First-principles data

When Li2InGaS4 in I-4 is calculated with HSEsol, the calculated least direct gap is 3.68 eV, the density is 3.24 g/cm³ and the energy above competing phases is 2 meV/atom.

We ran HSE06 on Ca3MgSi2O8 in C2/c and found that its calculated least direct gap is 6.80 eV, its density is 3.31 g/cm³ and its energy above competing phases is 36 meV/atom. Experiment gives Ca3MgSi2O8 (merwinite, P21/c) a density of 3.33 g/cm³.

When HgSO4 in Pmn21 is calculated with HSE06, the calculated least direct gap is 3.72 eV.

We ran r²SCAN on Rb2AgRhCl6 in Fm-3m and found that its calculated least direct gap is 1.03 eV.

When KMgP in P4/nmm is calculated with HSE06, the calculated least direct gap is 2.54 eV.

We ran r²SCAN on Li2SiS3 in P42/mnm and found that its calculated least direct gap is 3.64 eV.

When NbNS4 in P-1 is calculated with HSE06, the calculated least direct gap is 1.70 eV.

We ran HSE06 on Sr2AuAs in Fm-3m and found that its calculated least direct gap is 1.07 eV.

When Na3BS3 in Cc is calculated with PBE, the calculated least direct gap is 2.99 eV.

When LiRuWO6 in P-421m is calculated with r²SCAN+U, the calculated least direct gap is 0.49 eV.

We ran HSE06 on Na3VO4 in I-43m and found that its calculated least direct gap is 5.19 eV.

We ran r²SCANh on Ba2H3I in P-3m1 and found that its calculated least direct gap is 3.68 eV, its calculated band gap with spin-orbit coupling is 3.28 eV, its density is 4.72 g/cm³ and its energy above competing phases is -12 meV/atom.

We ran r²SCAN on CsMnP in P4/nmm and found that its calculated least direct gap is 1.06 eV.

We ran HSE06 on SrBeGe2S6 in I4/mcm and found that its calculated least direct gap is 3.25 eV.

When SrPbP2S6 in P21 is calculated with HSE06, the calculated least direct gap is 3.57 eV.

When KFe3SiO7 in P3 is calculated with r²SCAN, the calculated least direct gap is 1.94 eV.

We ran HSE06 on ZrRhSb in F-43m and found that its calculated least direct gap is 2.49 eV.

We ran r²SCANh on β-SnWO4 and found that its calculated least direct gap is 4.69 eV, its calculated band gap with spin-orbit coupling is 4.50 eV, its density is 6.10 g/cm³ and its energy above competing phases is 30 meV/atom. As measured, it has a band gap of 2.7 eV (β (cubic), direct, approximate) and an optical gap of 2.91 eV (β, powder, microcubes).

When Na2LiYBi2 in P-4m2 is calculated with HSE06, the calculated least direct gap is 1.94 eV and the calculated band gap with spin-orbit coupling is 1.28 eV.

We ran r²SCAN on Fe2S3 in Cmc21 and found that its calculated least direct gap is 0.78 eV.

We ran HSE06 on K2MgCl4 in I4/mmm and found that its calculated least direct gap is 6.63 eV.

We ran HSE06 on pyrite-type ZnSe2 and found that its calculated least direct gap is 2.00 eV.

We ran HSE06 on NaScSbBr7 in P-1 and found that its calculated least direct gap is 3.95 eV.

When Mn2TaO3F3 in P21 is calculated with r²SCAN+U, the calculated least direct gap is 3.62 eV.